Task: estimate the PBEsol result for ZrTi2NiSi4 (Pm, #6) (remark: doubtful: it includes the strain energy of another functional's geometry).
Answer: E_form -0.65 eV per atom